Simulation summary

Ac6WO12 (space group R-3) was studied in DFT-r2SCAN, where its energy above the hull (EAH) equals 11 meV/atom, its E_coh equals 6.76 eV per atom, its mass per unit volume equals 8.62 g/cm^3 and its E_form (SOC) equals -3.425 eV per atom.